## Sn2Ge2SSe7 (P1, no. 1), Cl substituting for Se (Cl_Se) (site 6 of 7), 1/14 substitution
r²SCAN-L results
remark: doubtful: it includes the strain energy of another functional's geometry
substitution energy: -0.93 eV

## Hf2NbPd9 (P4/mmm, no. 123), Zr substituting for Hf (Zr_Hf), 1/4 substitution
DFT-HSE06 results
substitution energy: 0.20 eV

## La6IrP2Se3 (P-1, no. 2), Cl substituting for Se (Cl_Se) (site 2 of 2), 1/9 substitution
SevenNet-0 (machine-learned potential) results
substitution energy: 0.09 eV

## Cs4HF3 (Pm-3m), Cl substituting for F, 1 in 12
DFT-PBEsol results
substitution energy: 1.60 eV

## CaAuP (P63/mmc), As substituting for P, 1 in 8
DFT-r2SCAN results
substitution energy: 0.04 eV

## Mg2Pb2S3Se (Pm, no. 6), Br substituting for S (Br_S) (site 3 of 3), 1/12 substitution
TM results
substitution energy: 0.74 eV

## CaMgCu (Pbcm, no. 57), In substituting for Mg (In_Mg), 1/8 substitution
DFT-PBEsol results
substitution energy: -0.61 eV

## W2C (Pbcn, no. 60), P substituting for C (P_C), 1/8 substitution
DFT-PBEsol results
substitution energy: 2.39 eV

## ZrSn4S6Se4 (P3m1), N substituting for S (site 4 of 6), 1 in 18
r²SCAN+D3(BJ) results
remark: doubtful
substitution energy: 3.06 eV

## NbCu2Zn3 (P4/mmm, no. 123), Cd substituting for Zn (Cd_Zn) (14-fold site), 1/12 substitution
r²SCAN+SOC results
remark: doubtful: it includes the strain energy of another functional's geometry
substitution energy: 0.52 eV

## hexagonal Ni3Sn, Cd substituting for Ni (Cd_Ni), 1/18 substitution
DFT-r2SCAN results
substitution energy: 1.11 eV

## Hg3ZnS4 (P-43m, no. 215), Cd substituting for Zn (Cd_Zn), 1/4 substitution
rVV10 results
remark: doubtful: it includes the strain energy of another functional's geometry
substitution energy: 0.35 eV

## Yb2CN2O2 (P-3m1, no. 164), S substituting for N (S_N), 1/8 substitution
DFT-r2SCAN results
remark: doubtful
substitution energy: 0.17 eV

## InGa4Al3Se8 (P3m1, no. 156), Ge substituting for Al (Ge_Al) (site 1 of 3), 1/12 substitution
rVV10 results
substitution energy: 1.73 eV

## HfZrS3Te (P2/m), Nb substituting for Hf (4-fold site), 1 in 4
r²SCAN+D3(BJ)-ATM results
substitution energy: 2.01 eV

## Sc6In2O (Fm-3m, no. 225), Pb substituting for In (Pb_In), 1/8 substitution
DFT-HSE06 results
substitution energy: 0.23 eV